Computed values

Task: estimate the DFT (LDA) result for AuCuSi (F4̄3m, cubic) (remark: without LO-TO splitting).
Answer: top optical phonon 300 cm-1

Task: estimate the DFT (LDA) result for AgSeF₆ (Fm3̄m, cubic) (at the lattice parameters of AgTeF₆) (remark: without LO-TO splitting).
Answer: top optical phonon 420 cm-1

Task: estimate the DFT (r2SCAN) result for cubic Laves phase NbCr₂ (ε_biax = +0.5% in the (001) plane) (remark: without LO-TO splitting).
Answer: top optical phonon 406 cm-1

Q: What does DFT (r2SCAN) give for LaNiCuGa (R3m, rhombohedral) (remark: without LO-TO splitting)?
A: The top optical phonon is 231 cm-1.

Task: estimate the DFT-PBEsol result for GaPOS3 (P1) (+2.4% uniaxial strain along [001]) (remark: without LO-TO splitting).
Answer: top optical phonon 951 cm-1

Task: estimate the DFT-PBEsol result for SrIrCuZn (R3m, rhombohedral) (-1% uniaxial strain parallel to [11̄00]) (remark: without LO-TO splitting).
Answer: top optical phonon 253 cm-1

Q: What does DFT (r2SCAN) give for Cd₃ZnSeTe₃ (R3m, rhombohedral) (ε_biax = -1.5% in the (101̄0) plane) (remark: without LO-TO splitting)?
A: The top optical phonon is 217 cm-1.

Task: estimate the PET-OMAD-S+D3(BJ) (machine-learned potential) result for KNaZn2P2 (P-3m1) (remark: without LO-TO splitting).
Answer: top optical phonon 348 cm-1

Q: What does PET-OMat-S (machine-learned potential) give for WRu₂In (P4/mmm, tetragonal) (remark: without LO-TO splitting)?
A: The top optical phonon is 179 cm-1.

Task: estimate the DFT-PBEsol result for Ga₇P₄As₂Sb (R3m, rhombohedral) (remark: without LO-TO splitting).
Answer: top optical phonon 367 cm-1

Q: What does PET-OMat-S (machine-learned potential) give for BaNi₃ (R3̄m, rhombohedral) (+2% uniaxial strain parallel to [0001]) (remark: without LO-TO splitting)?
A: The top optical phonon is 257 cm-1.

Task: estimate the PET-OMat-S (machine-learned potential) result for Cs₂K₂Mg₄Bi₃Sb (I4mm, tetragonal) (remark: without LO-TO splitting).
Answer: top optical phonon 242 cm-1

Q: What does SevenNet-0 (machine-learned potential) give for CdHg₂Zn₂S₅ (R3m, rhombohedral) (remark: without LO-TO splitting)?
A: The top optical phonon is 294 cm-1.

Q: What does PET-MAD-S 1.6 (machine-learned potential) give for MgCd₂SeTe₂ (Cm, monoclinic) (remark: without LO-TO splitting)?
A: The top optical phonon is 275 cm-1.

Task: estimate the DFT-PBEsol result for Al₂PAs (P4̄m2, tetragonal) (pressure: 1 GPa) (remark: without LO-TO splitting).
Answer: top optical phonon 421 cm-1

Task: estimate the HSEsol result for YPt₃P (P4mm, tetragonal) (remark: without LO-TO splitting).
Answer: top optical phonon 470 cm-1